First-principles data

At the HSE06@PBE level, a (001)-oriented surface of zirconium oxysulfide [#198] (5.6 Å film) shows an electron affinity χ of 2.53 eV. According to rSCAN, a (11-20)-oriented surface of Ga3P2Sb [#156] (7.9 Å film) has an ionization potential (IP) of 5.22 eV. At the PBEsol level, a neutral aluminum monovacancy in Ga5AlAs6 [#156] (48-atom cell) (remark: doubtful: the moment doesn't fit the electron count, so bands are partly filled on this k-mesh) shows a calculated max. energy gap near E_F of 0.302 eV and a calculated HOMO-LUMO gap of 0.000 eV. According to PBE+rVV10L, Co2TiSnO6 [#146] (remark: doubtful: it includes the strain energy of another functional's geometry) has a ΔE_f of -1.68 eV/atom. At the PBE level, a (010)-oriented surface of PtPd2Hg [#12] (4.4 Å film) shows a ⟨d_NN⟩ of 2.741 Å, a slab thickness between the outermost nuclei of 3.216 Å and a shortest interatomic distance of 2.578 Å. According to SevenNet-0 (machine-learned potential), a neutral zirconium monovacancy in ZrAlB4 [#47] (24-atom cell, from the pure elements) has a ΔE_f of 3.09 eV. At the LDA level, neutral bismuth on the tellurium site (site 1 of 6) in ScBi2SbTe6 [#8] (30-atom cell, from the pure elements) (remark: doubtful: it includes the strain energy of another functional's geometry) shows a ΔE_f of 0.91 eV. At the r2SCAN level, Ti2WSi2Ge4 [#5] shows an average distance between Ge and its 10 nearest neighbours of 2.719 Å and an average distance between Si and its 10 nearest neighbours of 2.712 Å. At the PBEsol level, Co3Ni [#123] shows a DOS within ~0.2 eV of E_F of 1.087 states/eV per atom, an average Fermi velocity of 3.060 10⁵ m/s, a spin polarization around the Fermi energy of -72.10 %, a VRH shear modulus G of 112.0 GPa, an E_VRH of 290.5 GPa and a C11 of 430.4 GPa. At the LDA level, a (001)-oriented surface of galena (lead(II) sulfide) [#225] (14.7 Å film) shows an ionization potential (IP) of 4.37 eV. Measurements on PbS (Fm-3m) find an ionisation energy of 5 eV (photoemission threshold). At the revTPSS level, NaO3Cl [#11] (remark: doubtful: it includes the strain energy of another functional's geometry) shows a ΔE_f of -0.61 eV/atom. Measurements on NaO3Cl (P213) find a formation enthalpy of -358.2 kJ/mol, or -0.7425 eV/atom (298 K). According to LDA, a (110)-oriented surface of NiCuAl [#107] (12.3 Å film) has an electron work function of 4.89 eV. According to RPBE, a (010)-oriented surface of Ta2AsP [#44] (8.5 Å film) has an electron work function of 4.59 eV. At the PBEsol level, a (001)-oriented surface of TiSiGe [#13] (4.2 Å film) shows a ⟨d_NN⟩ of 2.484 Å, a slab thickness between the outermost nuclei of 3.190 Å and a shortest interatomic distance of 2.421 Å. According to PW91, neutral aluminum on the boron site in Al3BN4 [#111] (under +2.4% of biaxial strain in the (001) plane, 32-atom cell, from the pure elements) (remark: doubtful: it includes the strain energy of another functional's geometry) has a ΔE_f of -1.78 eV. At the rigid-ion Morse (force field) level, ScAlO3 [R3c] shows a C44 of 95.59 GPa, a ν (Hill average) of 0.285, a v_L (polycrystal) of 9.433 km/s, a transverse elastic wave velocity in the polycrystal of 5.173 km/s and an elastic-constant Debye temperature T_D of 795.9 K. When ScAlO3 (perovskite, Pnma) is measured, the longitudinal speed of sound is 10.08 km/s (isotropic aggregate value) and the transverse speed of sound is 5.72 km/s (isotropic aggregate). According to AM05, ilmenite-type manganese metastannate [#148] has a largest local spin magnetic moment μ_spin of 4.434 μB. According to PBE, a (010)-oriented surface of Ge2SiC3 [#8] (6.4 Å film) has an ionization potential (IP) of 4.69 eV. According to PBEsol, a (110)-oriented surface of body-centered tetragonal indium (13.5 Å film) has a surface energy σ of 0.44 J/m2. Experimentally, In (I4/mmm) has a mean surface energy of 0.6 J/m². At the vdW-DF2 level, a sheet of r-BN [R3m] (3 layers) (remark: doubtful) shows an electron affinity χ of 1.56 eV. Experimentally, BN (cubic, F-43m) has an electron affinity of -0.3 eV. At the HSE06@PBE level, a (11-20)-oriented surface of cesium hexafluorobromate [#148] (4.0 Å film) shows an ionization potential (IP) of 8.99 eV. At the PBEsol level, Ge3Si3N8 [Imm2] shows a directionally averaged hole effective mass (harmonic mean) of 0.753 mₑ. At the r2SCAN level, In3Ga3Sb2As4 [#8] shows an atomic volume of 27.6 Å³/atom. At the GW (G0W0@PBE) level, double perovskite strontium aluminum tantalate [#225] shows a calculated band-gap energy of 5.35 eV.